First-principles data

PbSnHgS$_{3}$ (I4mm); PBE; density of states within about 0.2 eV of the Fermi level: 0.124 states/eV per atom
NbWS$_{2}$Se$_{2}$, two-dimensional (2D) nanosheet; PBE; density of states within about 0.2 eV of the Fermi level: 0.516 states/eV per atom
Mn$_{6}$AlBSb (P$\bar{6}$), ferromagnetically ordered; LDA; density of states within about 0.2 eV of the Fermi level: 1.117 states/eV per atom; spin polarisation near the Fermi level: 32.56 %; largest spin moment on one atom: 2.234 μB
ordered Zr$_{0.6}$Ti$_{0.4}$N (C2/m); PBEsol; density of states within about 0.2 eV of the Fermi level: 0.382 states/eV per atom
Pt4GeSi3 (R3), on the lattice of Ni4GeSi3; r2SCAN; density of states within about 0.2 eV of the Fermi level: 0.217 states/eV per atom
BaNbMnSb2 (I-4m2); PBEsol; density of states within about 0.2 eV of the Fermi level: 0.572 states/eV per atom; spin polarisation near the Fermi level: -29.37 %; largest spin moment on one atom: 3.007 μB
Ni2CuSn (Pmm2); vdW-DF-cx; density of states within about 0.2 eV of the Fermi level: 0.598 states/eV per atom
Au$_{2}$PdInSn$_{4}$ (P2/m), (001) plane strained biaxially by -0.75%; PBEsol; density of states within about 0.2 eV of the Fermi level: 0.414 states/eV per atom; energy relative to the unstrained cell: 0.533 meV/atom; mean in-plane stress, positive in tension: -0.570 GPa
Co$_{3}$Ag$_{3}$In$_{2}$Bi$_{2}$ (Pmm2); r2SCAN; density of states within about 0.2 eV of the Fermi level: 0.419 states/eV per atom; spin polarisation near the Fermi level: -29.69 %; largest spin moment on one atom: 1.590 μB
Fe$_{2}$Co$_{7}$Pd (P3m1); r2SCAN; density of states within about 0.2 eV of the Fermi level: 0.802 states/eV per atom; spin polarisation near the Fermi level: -67.02 %; largest spin moment on one atom: 2.822 μB
α-Sn, uniaxial strain ε = -0.8% along [001]; PBE+D3(BJ); density of states within about 0.2 eV of the Fermi level: 0.062 states/eV per atom; energy relative to the unstrained cell: 0.271 meV/atom; uniaxial stress, positive in tension: -0.308 GPa
tetragonal WSi$_{2}$, uniaxial strain ε = -2.25% along [100]; PBE; density of states within about 0.2 eV of the Fermi level: 0.109 states/eV per atom; energy relative to the unstrained cell: 8.583 meV/atom; uniaxial stress, positive in tension: -8.994 GPa
RhNiCu (P3m1); LAK; density of states within about 0.2 eV of the Fermi level: 0.517 states/eV per atom; mean Fermi velocity: 5.769 10⁵ m/s; spin polarisation near the Fermi level: -26.25 %; largest spin moment on one atom: 0.972 μB
TiWAl6 (C2/m); r2SCAN; density of states within about 0.2 eV of the Fermi level: 0.191 states/eV per atom
Pt2Mo-type VNi$_{2}$; PBEsol; density of states within about 0.2 eV of the Fermi level: 0.855 states/eV per atom; mean Fermi velocity: 3.494 10⁵ m/s
PtGe$_{4}$Se$_{2}$Te$_{3}$ (Cm); LAK; density of states within about 0.2 eV of the Fermi level: 0.499 states/eV per atom